2H-Ag, (0001) surface plane, 7.2 Å thin film by DFT-PBE -> surface energy 0.77 J/m^2 [experiment: Ag (Fm-3m): mean surface energy = 1.12 J/m² (solid at melting point)]
tetragonal WSi2 (space group I4/mmm), (001) surface, 7.8 Å film by PET-OMat-S (machine-learned potential) -> surface energy 2.27 J/m^2
Cd2SeTe (space group P3m1), (11-20) surface plane, 8.9 Å thin film by LAK -> electron affinity (EA) 3.82 eV
alpha-Ti (space group P63/mmc), neutral Ti vacancy, 36-atom supercell, referenced to the pure elements by GFN1-xTB (tight binding) -> ΔE_f 0.51 eV [experiment: Ti (P63/mmc): vacancy formation energy = 1.27 eV]
SnTiS2Se2 (space group Pm) by PBE+D3(BJ) -> length of lattice vector a 5.728 Å, b 3.572 Å, length of lattice vector c 6.423 Å, calculated density 4.910 g cm⁻³, mean nearest-neighbor separation 2.506 Å, conventional unit-cell parameter β 90.45 deg
B2 KCl, (1 1 0) surface plane, 10.9 Å thin film by DFT-PBE -> mean nearest-neighbor separation 3.280 Å, slab thickness between the outermost nuclei 8.140 Å, minimum interatomic distance 3.259 Å
CrCuS2 (space group R3m) by PBE+U -> net magnetization 0.75 μ_B/atom
Ag3Ni (space group Pm-3m), (1 1 1) surface plane, 6.8 Å thin film by WC (remark: doubtful) -> density of states within about 0.2 eV of the Fermi energy 0.515 states/eV per atom
TaHfTe4 (space group P2/m), two-dimensional structure, 1 ML by PET-MAD-S 1.6 (machine-learned potential) (remark: doubtful: it includes the strain energy of another functional's geometry) -> ΔH_f -0.64 eV atom⁻¹
SnSiC2 (space group P3m1), Sb substituting for Sn (site 1 of 2), 1-in-8 replacement by PBE+D3(BJ) -> energy of substitution 1.73 eV
Ni2RuSi6 (space group I4/mmm), (1 0 0) surface plane, 7.8 Å thin film by DFT-PBEsol -> workfunction 4.87 eV
GeSi4 (space group Cm) by DFT-PBE -> theoretical widest gap in the density of states around E_F 0.681 eV, theoretical energy of the lowest unoccupied state relative to the highest occupied state 0.681 eV [experiment: Si0.8Ge0.2 (alloy, amorphous): optical gap = 1.62 eV (film, hydrogenated (a-Si1-xGex:H), glow discharge)]
Pt2TiS2Se4, two-dimensional structure by DFT-r2SCAN -> directionally averaged hole effective mass (harmonic mean) 0.342 m₀
ZrTiN2 (space group P4/mmm), (110) surface, 6.7 Å film by DFT-PBE -> mean nearest-neighbor separation 2.153 Å, slab thickness between the outermost nuclei 4.641 Å, minimum interatomic distance 2.011 Å
Ga2InAl2P3As2 (space group Cm) by DFT-PBE -> mean atomic volume 22.9 Å3/atom
WNbCN (space group Pmm2), Bi substituting for W, with 12.5% bismuth by DFT-PBE -> length of lattice vector a 2.906 Å, b 2.986 Å, length of lattice vector c 5.133 Å, avg. dopant–NN distance (6 neighbors) 2.428 Å, ΔV_atom/V_atom 3.087 %
β-InSe by PBE+D3(BJ) -> length of lattice vector a 4.028 Å, length of lattice vector c 16.73 Å, calculated density 5.475 g cm⁻³, mean nearest-neighbor separation 2.658 Å, average interlayer spacing 8.367 Å [experiment: a = 4, c = 16.62 Å (β, exfoliated flakes, X-ray diffraction), density = 5.55 g/cm³ (hexagonal)]
AlInO3 (space group R3c), (11-20) surface plane, 10.3 Å thin film by DFT-HSE06 -> electron affinity (EA) 4.31 eV
AgCl (space group R-3m), S substituting for Cl, (111)-oriented, in-plane biaxial strain of +2.4%, 1 of 16 sites doped by PBE+D3(BJ) -> energy of substitution 1.38 eV
Cu5Ni2 (space group C2/m), (1 0 0) surface plane, 8.2 Å thin film by r2SCAN+rVV10 -> density of states within about 0.2 eV of the Fermi energy 0.641 states/eV per atom
Al2GaIn2P5 (space group R3m), (11-20) surface plane, 8.0 Å thin film by DFT-PBEsol -> theoretical E_g (direct) 1.568 eV
AlInMgO4 (space group R3m), neutral In-site vacancy, 28-atom supercell by DFT-PBE -> average outward movement of the atoms coordinating the defect site 0.224 Å, maximum change in position of a host atom 0.354 Å
Na3LiInVO6 (space group P1) by PET-OMAD-S+D3(BJ) (machine-learned potential) -> mean atomic volume 13.9 Å3/atom
Ta2O5 (space group Cmmm), (0 1 0) surface plane, 13.1 Å thin film by AM05 -> E_vac − E_VBM 5.31 eV
InBP2 (space group R3m), (11-20) surface plane, 7.3 Å thin film by DFT-PBE -> electron affinity (EA) 4.44 eV
HfZrN2 (space group P4/mmm), (110) surface, 6.8 Å film by DFT-PBE (remark: doubtful: it includes the strain energy of another functional's geometry) -> surface energy 1.44 J/m^2
WMoO6 (space group P4mm), vanadium substituting for W, 1-in-4 replacement by DFT-r2SCAN (remark: doubtful: it includes the strain energy of another functional's geometry) -> energy of substitution 1.69 eV
Ga2TeSe (space group R3m), two-dimensional structure, 1 ML by PBE+D3(BJ) (remark: doubtful) -> electron affinity (EA) 3.82 eV
nevskite (BiSe) (space group P-3m1), neutral Se-on-Bi antisite defect (site 3 of 3), in the bismuth-rich limit, using a cell of 36 atoms by PBE+D3(BJ) (remark: doubtful) -> ΔE_f 2.40 eV
Zn3Hg2MgS6 (space group Cm), neutral native Zn interstitial, 24-atom supercell by DFT-PBE -> maximum change in position of a host atom 1.453 Å
wurtzite ZnO (space group P63mc), (10-10) surface plane, 5.7 Å thin film by optB88-vdW -> surface energy 1.25 J/m^2
Sc2GaN3 (space group Immm), (010) surface, 8.9 Å film by DFT-PBE -> surface energy 0.92 J/m^2